Q: What does r²SCAN+rVV10//rev-vdW-DF2 give for the reaction CoCp(CO)2* → Co(CO)2* + (Cp)* on Co(0001) (remark: this method puts whole depositions too far uphill; its magnetic state may differ from rev-vdW-DF2's)?
A: The reaction energy E_rxn, non-interacting separate adsorbates is 0.06 eV.

Task: estimate the rev-vdW-DF2 with HSE06 band edges result for Al-site Cd (Cd_Al) in Al₂SbAs (P4̄m2, No. 115) (chemically ordered alloy, elemental reservoirs (Δμ_i = 0 for all species)) (remark: not checked against measurements).
Answer: defect formation energy E^f for a mid-gap Fermi level 1.07 eV and defect charge state q (E_F at midgap) -1 e